Simulation summary

high-pressure orthorhombic iron tetraphosphide was studied in r2SCAN+rVV10, where its conduction-band effective mass equals 0.61 m_e.

ilmenite lithium niobate (+0.75% axial strain in the [1-100] direction) was studied in mBEEF (remark: doubtful), where its conduction-band effective mass equals 2.23 m_e.

Within r2SCAN+D3(BJ), HfSn2SSe5 in P3m1 (-0.75% axial strain in the [1-100] direction) (remark: doubtful) is found to have a conduction-band effective mass of 0.41 m_e.

Within GGA-PBEsol, Mg2Lu2O5 in P6_3/mmc is found to have a conduction-band effective mass of 0.38 m_e.